First-principles data

Compound, Space group, Method, Remark, Result
Rb2GdYS4, #164, r²SCAN+rVV10, -, average spin moment per Gd atom including induced moments 7 Bohr magnetons
NbVFe2, #123, r2SCAN meta-GGA, -, average spin moment per V atom including induced moments 1.44 Bohr magnetons; average spin moment per Fe atom including induced moments 1.93 Bohr magnetons
NiRh2Ir, #139, r2SCAN meta-GGA, -, average spin moment per Ni atom including induced moments 1.05 Bohr magnetons
MgFeF4, #65, r²SCAN+U, -, average spin moment per Fe atom including induced moments 4 Bohr magnetons
Ba3InRu2O9, P63/mmc, r2SCAN meta-GGA, -, average spin moment per Ru atom including induced moments 2.5 Bohr magnetons
CuNiP2O7, #5, r²SCAN+U, -, average spin moment per Cu atom including induced moments 1 Bohr magnetons; average spin moment per Ni atom including induced moments 2 Bohr magnetons
Ba3CaFe2O9, #194, r²SCAN+U, -, average spin moment per Fe atom including induced moments 3 Bohr magnetons
RbCrMoF6, #15, r²SCAN+U, -, average spin moment per Cr atom including induced moments 4 Bohr magnetons; average spin moment per Mo atom including induced moments 3 Bohr magnetons
V6PdAl, #200, r2SCAN meta-GGA, "With all its spins parallel, the crystal lies 8.0 meV per spin above this order in r2SCAN, which is far less than in the model. So its spins don't follow the model, and none of these values can be relied on", average spin moment per V atom including induced moments 0.97 Bohr magnetons
Li2FeGaO4, #10, r²SCAN+U, -, average spin moment per Fe atom including induced moments 5 Bohr magnetons
SrCo2In5, #71, r2SCAN meta-GGA, "With all its spins parallel, the crystal lies 95 meV per spin above this order in r2SCAN, which is far more than in the model. So its spins don't follow the model, and none of these values can be relied on", average spin moment per Co atom including induced moments 1.41 Bohr magnetons
EuMgCdP2, P3m1, r²SCAN+U, -, average spin moment per Eu atom including induced moments 6.99 Bohr magnetons
CrSiSe3, #148, r²SCAN+rVV10, -, average spin moment per Cr atom including induced moments 3 Bohr magnetons
K2ZnMnF6, Fm-3m, r²SCAN+U, -, average spin moment per Mn atom including induced moments 5 Bohr magnetons
CaFe3(CO3)4, #146, r²SCAN+U, -, average spin moment per Fe atom including induced moments 4 Bohr magnetons
VCrRh6, #187, r2SCAN meta-GGA, -, average spin moment per Cr atom including induced moments 1.46 Bohr magnetons
Y2FeIn, #123, r2SCAN meta-GGA, -, average spin moment per Fe atom including induced moments 1.89 Bohr magnetons
RhRuF6, #149, r2SCAN meta-GGA, -, average spin moment per Ru atom including induced moments 1 Bohr magnetons
AgCuFeO4, #12, r2SCAN meta-GGA, -, average spin moment per Fe atom including induced moments 3.71 Bohr magnetons
NiHfCl6, #163, r²SCAN+U+rVV10, -, average spin moment per Ni atom including induced moments 2 Bohr magnetons
MgZrCr, #129, r2SCAN meta-GGA, "With all its spins parallel, the crystal lies 290 meV per spin above this order in r2SCAN, which is far less than in the model. So its spins don't follow the model, and none of these values can be relied on", average spin moment per Cr atom including induced moments 2.07 Bohr magnetons
SrPtRuO6, #149, r2SCAN meta-GGA, -, average spin moment per Ru atom including induced moments 1.99 Bohr magnetons
NiAlF5, Immm, r²SCAN+U, -, average spin moment per Ni atom including induced moments 2 Bohr magnetons
Tl2WF7, #9, r²SCAN+U, -, average spin moment per W atom including induced moments 1 Bohr magnetons